Formula  System  Functional  Remark  Result
S substituting for Mo at the coincidence interface of tetragonal MoSi2(110) with N-terminated WC-type TaN(0001)  one solute atom per 0.71 nm², matched at 4:9 surface cells, rotated by 0.1°, TaN strained by 2.8% and 2.5%  RPBE  not checked against measurements; an idealized interface, with no sites tried inside the TaN  segregation energy from a substitutional site in bulk MoSi2 (negative if bound) (most stable site) -4.33 eV
B_Si substitutional defect at the coincidence-site interface of tetragonal-phase MoSi2(110) and N-terminated TiN(111)  most compressed Si site substituted (one solute per 0.71 nm²), 4:9 commensurate cells, misorientation 0.1°, TiN strains 0.9% and 0.6%  r²SCAN  not checked against measurements; an idealized interface, with no sites tried inside the TiN  segregation energy from a substitutional site in bulk MoSi2 (negative if bound) -0.71 eV
Mo-site Si at the symmetric tilt grain boundary with (112) boundary plane and [1-10] tilt axis in C11b MoSi2  boundary-plane supercell of 0.82 nm² containing one antisite atom  r²SCAN  not checked against measurements; the antisite atom relaxes over 1 Å off that site  segregation energy from a substitutional site in bulk MoSi2 (negative if bound) (most stable site) -2.39 eV